Within GGA-PBEsol, a neutral Se vacancy (site 2 of 2) in LaMn4Se8 (R-3m) (26-atom cell) (remark: doubtful: the cells may differ in a second way, such as a distortion that only some of them made, so their differences needn't come from the stated change) is found to have a density of electronic states g(E) within roughly 0.4 eV on either side of the Fermi level of 0.715 states/eV per atom, a spin polarisation of the electronic states near the Fermi level of -1.19 %, a total spin moment per cell of 23.08 Bohr magnetons and a largest on-site spin moment of 3.816 Bohr magnetons. Within HSE, Vac_Hf (q = 0) in HfPd₅Cu₂ (No. 12) (calculated in a cell of 32 atoms) is found to have a density of electronic states g(E) within roughly 0.4 eV on either side of the Fermi level of 0.294 states/eV per atom. Mg2RhAl4Ge2 (C2/m) was studied in HSE, where its density of electronic states g(E) within roughly 0.4 eV on either side of the Fermi level equals 0.170 states/eV per atom. Within HSE, Hg_Ga (4-fold site) in La₂Pd₄Ga₃Si (No. 21) (1/9 substitution) is found to have a density of electronic states g(E) within roughly 0.4 eV on either side of the Fermi level of 0.447 states/eV per atom. Ca_Ta in TaPd (No. 129) (1/16 substitution) was studied in r2SCAN+SOC, where its density of electronic states g(E) within roughly 0.4 eV on either side of the Fermi level equals 0.469 states/eV per atom. Pt substituting for Si in Ti5Si3 (P63/mcm) (1 in 12) was studied in AM05, where its density of electronic states g(E) within roughly 0.4 eV on either side of the Fermi level equals 0.801 states/eV per atom. HfFeIr₂CoNiGa₂ (No. 24) was studied in GGA-PBEsol, where its density of electronic states g(E) within roughly 0.4 eV on either side of the Fermi level equals 0.582 states/eV per atom, its spin polarisation of the electronic states near the Fermi level equals -43.18 %, its largest on-site spin moment equals 2.574 Bohr magnetons and its E_mix (ref. HfFeIr₂Co₂Ga₂ and HfFeIr₂Ni₂Ga₂, both P4̄m2) equals -3.607 meV/atom. Sn₄Se₄S (No. 8) was studied in PBEsol+D3(BJ), where its density of electronic states g(E) within roughly 0.4 eV on either side of the Fermi level equals 0.452 states/eV per atom. Vac_Mn (q = 0) in Mn₂FeInN (No. 123) (calculated in a cell of 30 atoms) was studied in GGA-PBEsol (remark: doubtful: it relaxed to a cell whose proportions differ from the given one's by over 8%), where its density of electronic states g(E) within roughly 0.4 eV on either side of the Fermi level equals 0.892 states/eV per atom, its spin polarisation of the electronic states near the Fermi level equals -12.98 %, its total spin moment per cell equals 17.43 Bohr magnetons and its largest on-site spin moment equals 1.659 Bohr magnetons. Vac_Te (q = 0) (site 4 of 4) in ZrPtSe₂Te₂ (No. 156) (calculated in a cell of 36 atoms) was studied in r²SCAN (remark: doubtful), where its density of electronic states g(E) within roughly 0.4 eV on either side of the Fermi level equals 0.294 states/eV per atom. Within MVS, ZrTi₄Mn (No. 12) is found to have a density of electronic states g(E) within roughly 0.4 eV on either side of the Fermi level of 0.828 states/eV per atom. Bi_Sb (8-fold site) in Zr₅Sb₄ (No. 193) (1/16 substitution) was studied in vdW-DF2, where its density of electronic states g(E) within roughly 0.4 eV on either side of the Fermi level equals 0.626 states/eV per atom. Vac_Mg (q = 0) (site 3 of 5) in Mg₁₅Si (No. 187) (calculated in a cell of 48 atoms) was studied in HSE (remark: doubtful), where its density of electronic states g(E) within roughly 0.4 eV on either side of the Fermi level equals 0.340 states/eV per atom. Sn₂GeTe₂Se₂ (No. 12) was studied in GGA-PBEsol, where its density of electronic states g(E) within roughly 0.4 eV on either side of the Fermi level equals 0.382 states/eV per atom, its VRH shear modulus G equals 13.32 GPa, its modulus of elasticity (Hill average) equals 36.64 GPa, its highest Γ-point phonon frequency of the simulation cell equals 176.0 cm^-1, its E_mix (ref. Sn₂GeTe₄ and Sn₂GeSe₄, both C2/m) equals 14.54 meV/atom and its Poisson's ratio (Hill) equals 0.375. Within r²SCAN, Zr_Pt in orthorhombic PtSi (No. 62) (25% Zr doping) is found to have a density of electronic states g(E) within roughly 0.4 eV on either side of the Fermi level of 0.434 states/eV per atom. BaAu₂GeSn (No. 129) was studied in HISS, where its density of electronic states g(E) within roughly 0.4 eV on either side of the Fermi level equals 0.358 states/eV per atom. A neutral Sc vacancy in Sc3In (Pm-3m) (32-atom cell) was studied in GGA-PBEsol, where its density of electronic states g(E) within roughly 0.4 eV on either side of the Fermi level equals 1.368 states/eV per atom. A neutral N interstitial in Ba4In2O (P21/m) (28-atom cell) was studied in vdW-DF2, where its density of electronic states g(E) within roughly 0.4 eV on either side of the Fermi level equals 0.751 states/eV per atom. Within GGA-PBEsol, F_O in Sc₃ZnO (No. 221) (1/7 substitution) is found to have a density of electronic states g(E) within roughly 0.4 eV on either side of the Fermi level of 0.494 states/eV per atom. Br_S (next to 4 Ba and 2 La) in Ba₅La₃S₈ (No. 166) (1/16 substitution) was studied in HSEsol, where its density of electronic states g(E) within roughly 0.4 eV on either side of the Fermi level equals 0.305 states/eV per atom. Within HSE03, Ti3Sb (I4/mcm) is found to have a density of electronic states g(E) within roughly 0.4 eV on either side of the Fermi level of 0.804 states/eV per atom. Within r²SCAN, Ti_Nb (q = 0) (site 3 of 3) in Nb₃TiC₂Sn₂ (No. 156) (calculated in a cell of 32 atoms) is found to have a density of electronic states g(E) within roughly 0.4 eV on either side of the Fermi level of 0.508 states/eV per atom. ordered Sr₀.₅Ca₀.₅Ag₂ (No. 5) was studied in r²SCAN, where its density of electronic states g(E) within roughly 0.4 eV on either side of the Fermi level equals 0.378 states/eV per atom and its E_mix (ref. CaAg₂ and SrAg₂, both Imma) equals 5.982 meV/atom. Hf₂TaIr₅ (No. 55) was studied in LDA, where its density of electronic states g(E) within roughly 0.4 eV on either side of the Fermi level equals 0.482 states/eV per atom. Mg₃Pt₂Au (No. 123) was studied in r²SCAN, where its density of electronic states g(E) within roughly 0.4 eV on either side of the Fermi level equals 0.242 states/eV per atom. Within OFR2, Zr4GaC (P4/mcc) is found to have a density of electronic states g(E) within roughly 0.4 eV on either side of the Fermi level of 0.897 states/eV per atom. As_Si (site 2 of 3) in TiNbNi₂Si₄ (No. 99) (1/16 substitution) was studied in OFR2, where its density of electronic states g(E) within roughly 0.4 eV on either side of the Fermi level equals 0.581 states/eV per atom, its spin polarisation of the electronic states near the Fermi level equals -3.75 %, its total spin moment per cell equals 3.194 Bohr magnetons and its largest on-site spin moment equals 0.276 Bohr magnetons. LaIrSiN (No. 129) was studied in BEEF-vdW, where its density of electronic states g(E) within roughly 0.4 eV on either side of the Fermi level equals 0.344 states/eV per atom. Ge_Ni (q = 0) (next to 4 Ge and 8 Ni) in FeNi₆Ge (No. 123) (calculated in a cell of 32 atoms) was studied in GGA-PBEsol, where its density of electronic states g(E) within roughly 0.4 eV on either side of the Fermi level equals 0.770 states/eV per atom, its spin polarisation of the electronic states near the Fermi level equals -35.10 %, its total spin moment per cell equals 19.93 Bohr magnetons and its largest on-site spin moment equals 2.948 Bohr magnetons. Ga substituting for Pd in B2 PdAl (Pm-3m) (1 in 16) was studied in GGA-PBEsol, where its density of electronic states g(E) within roughly 0.4 eV on either side of the Fermi level equals 0.303 states/eV per atom. Within TM, BaAu₆Si₈ (No. 148) is found to have a density of electronic states g(E) within roughly 0.4 eV on either side of the Fermi level of 0.356 states/eV per atom. TiMn₂Al (No. 123) was studied in GGA-PBEsol, where its density of electronic states g(E) within roughly 0.4 eV on either side of the Fermi level equals 0.711 states/eV per atom, its spin polarisation of the electronic states near the Fermi level equals -53.38 % and its largest on-site spin moment equals 1.704 Bohr magnetons.